First-principles data

monoclinic Ta2ScYO8 (P2), P_O (next to 1 Ta), on 1 of 16 sublattice sites; PBE; substitution energy E_sub 7.26 eV
orthorhombic ordered Ga0.25Al0.75N (Pmc2_1), Zn_Al (site 1 of 3), on 1 of 12 sublattice sites; SevenNet-0 (machine-learned potential); substitution energy E_sub 3.79 eV
hexagonal MoTiN2 (P-6m2), Sn_Ti, on 1 of 9 sublattice sites; PET-OMAD-S (machine-learned potential); substitution energy E_sub 5.94 eV
triclinic ordered GaTe0.75S0.25 (P1), Zn_Ga (site 4 of 4), on 1 of 16 sublattice sites; rVV10; substitution energy E_sub 0.42 eV
chalcopyrite CuGaSe2 (I-42d), Hg substituting for Cu, 1 in 8; PBE (remark: doubtful: it includes the strain energy of another functional's geometry); substitution energy E_sub 1.11 eV
tetragonal Al3Co (P4/mmm), Zn_Co, on 1 of 8 sublattice sites; MACE-MPA-0 (machine-learned potential); substitution energy E_sub 1.23 eV
trigonal Pt2STe2Se (P3m1), I_S, on 1 of 4 sublattice sites; LDA (remark: doubtful: it includes the strain energy of another functional's geometry); substitution energy E_sub 0.62 eV
Al2NP (C222), S substituting for P, under +0.8% of biaxial strain in the (110) plane (on the ordered crystal's own axes), 1 in 8; PBE+D3(BJ) (remark: doubtful: it includes the strain energy of another functional's geometry); substitution energy E_sub -1.51 eV
trigonal Mo3NbC2N2 (P3m1), O_N (next to 3 Mo and 3 Nb), (0001)-oriented, in-plane biaxial strain of +1.2%, 1 of 8 sites doped; r2SCAN; substitution energy E_sub -1.00 eV
Li3BN2 (P42/mnm), Zn substituting for B, 1 in 4; PET-OMat-S (machine-learned potential); substitution energy E_sub 4.91 eV
tetragonal ZnNaAs (P4/nmm), Cu_Zn, on 1 of 8 sublattice sites; PBE (remark: doubtful: it includes the strain energy of another functional's geometry); substitution energy E_sub 0.36 eV
rhombohedral ThB2C (R-3m), N_B, on 1 of 12 sublattice sites; r2SCAN+D3(BJ); substitution energy E_sub 1.84 eV